Computed values

Q: What does LDA give for CsBe4Sb3 (P4/mmm)?
A: The electronic density of states near the Fermi level (within about 0.2 eV) is 0.045 states/eV per atom.

Task: estimate the PBEsol result for ScLaRu2O6 (C2/m).
Answer: electronic density of states near the Fermi level (within about 0.2 eV) 0.485 states/eV per atom

Q: What does LDA give for W2MoCo3 (Pmm2)?
A: The electronic density of states near the Fermi level (within about 0.2 eV) is 1.149 states/eV per atom.

Task: estimate the HSE06+D3(BJ) result for TaMo2Se4Te2 (P3m1).
Answer: electronic density of states near the Fermi level (within about 0.2 eV) 0.379 states/eV per atom

Task: estimate the LDA result for ordered Zr0.5Ti0.5PdSi2 (Pm) (biaxially strained by -0.75% in the (001) plane).
Answer: electronic density of states near the Fermi level (within about 0.2 eV) 0.433 states/eV per atom

Q: What does GAM give for MnAgIn2Te4 (I-42m)?
A: The electronic density of states near the Fermi level (within about 0.2 eV) is 0.417 states/eV per atom, the spin polarization around the Fermi energy is -34.75 % and the highest spin moment of any atom is 4.371 μB.

Q: What does OFR2 give for HfPt2Se3Te3 (P3m1)?
A: The electronic density of states near the Fermi level (within about 0.2 eV) is 0.257 states/eV per atom.

Task: estimate the PBEsol result for Nb2NiPt (P2/m) (+1.5% biaxial strain in the (001) plane).
Answer: electronic density of states near the Fermi level (within about 0.2 eV) 0.969 states/eV per atom, strain energy 7.547 meV per atom and average in-plane stress (σxx + σyy)/2 (tensile > 0) 5.552 GPa

Task: estimate the PBEsol result for PdNi2In (P4/mmm) (+2% biaxial strain in the (001) plane).
Answer: electronic density of states near the Fermi level (within about 0.2 eV) 1.071 states/eV per atom, average Fermi velocity 2.401 10⁵ m/s, spin polarization around the Fermi energy -32.62 %, highest spin moment of any atom 0.215 μB, strain energy 4.872 meV per atom and average in-plane stress (σxx + σyy)/2 (tensile > 0) 2.505 GPa

Task: estimate the OFR2 result for CaCu2Ga (R-3m) (on the lattice of CaCu2Al).
Answer: electronic density of states near the Fermi level (within about 0.2 eV) 0.410 states/eV per atom and average Fermi velocity 7.392 10⁵ m/s

Q: What does OFR2 give for VAu (P4/mmm)?
A: The electronic density of states near the Fermi level (within about 0.2 eV) is 1.230 states/eV per atom and the average Fermi velocity is 3.436 10⁵ m/s.

Task: estimate the vdW-DF3-opt2 result for WSn2S5Se (P3m1).
Answer: electronic density of states near the Fermi level (within about 0.2 eV) 0.187 states/eV per atom

Task: estimate the LDA result for TiMoReS6 (P3m1).
Answer: electronic density of states near the Fermi level (within about 0.2 eV) 0.513 states/eV per atom and highest spin moment of any atom 0.000 μB

Task: estimate the SCAN result for RuIrNi3Al5 (P4mm) (+3% biaxial strain in the (001) plane, other dimensions held).
Answer: electronic density of states near the Fermi level (within about 0.2 eV) 0.396 states/eV per atom

Task: estimate the PBEsol result for TaC (P-62m) (biaxially strained by -1% in the (10-10) plane).
Answer: electronic density of states near the Fermi level (within about 0.2 eV) 0.649 states/eV per atom, strain energy 2.343 meV per atom and average in-plane stress (σxx + σyy)/2 (tensile > 0) -2.812 GPa

Task: estimate the PBEsol result for MnFeCoNi (I-4m2).
Answer: electronic density of states near the Fermi level (within about 0.2 eV) 1.154 states/eV per atom, average Fermi velocity 2.533 10⁵ m/s, spin polarization around the Fermi energy 37.54 %, isotropic shear modulus μ (Hill approximation) 136.6 GPa, Hill Young's modulus EH 345.4 GPa and elastic constant C11 335.8 GPa
In the lab, MnFeCoNi (Fm-3m) shows a shear modulus of 77 GPa (polycrystal).

Task: estimate the SOGGA11 result for MoNb2Si3Ge3 (C2).
Answer: electronic density of states near the Fermi level (within about 0.2 eV) 0.327 states/eV per atom

Task: estimate the LDA result for LaCdIn2Al4 (P4/mmm) (uniaxially strained by +3% along [110]).
Answer: electronic density of states near the Fermi level (within about 0.2 eV) 0.362 states/eV per atom, strain energy 2.767 meV per atom and stress along the uniaxial loading direction (positive for tension) 1.306 GPa

Q: What does LDA give for ZrCuAl (Imma) (uniaxially strained by -3% along [010])?
A: The electronic density of states near the Fermi level (within about 0.2 eV) is 1.165 states/eV per atom.

Q: What does r2SCAN give for Mo3Rh (Pm-3n)?
A: The electronic density of states near the Fermi level (within about 0.2 eV) is 1.255 states/eV per atom, the isotropic shear modulus μ (Hill approximation) is 104.3 GPa, the Hill Young's modulus EH is 278.2 GPa, the elastic constant C11 is 510.3 GPa, the elastic constant C12 is 164.2 GPa and the elastic constant C44 is 73.33 GPa.

Q: What does rev-vdW-DF2 give for HfSi2C3 (P3m1)?
A: The electronic density of states near the Fermi level (within about 0.2 eV) is 0.431 states/eV per atom.

Q: What does r2SCAN give for CoPd4Ni2Cu (P4mm) (biaxially strained by +1% in the (001) plane)?
A: The electronic density of states near the Fermi level (within about 0.2 eV) is 0.964 states/eV per atom, the spin polarization around the Fermi energy is -68.44 %, the highest spin moment of any atom is 2.220 μB, the strain energy is 1.054 meV per atom and the average in-plane stress (σxx + σyy)/2 (tensile > 0) is 1.281 GPa.

Q: What does MS-PBEl give for Pt3Ge (P63/mmc) (on the lattice of Ni3Ge)?
A: The electronic density of states near the Fermi level (within about 0.2 eV) is 0.440 states/eV per atom.

Q: What does PBEsol give for Pb2HfNbO6 (P4/mmm) (remark: doubtful)?
A: The electronic density of states near the Fermi level (within about 0.2 eV) is 0.398 states/eV per atom.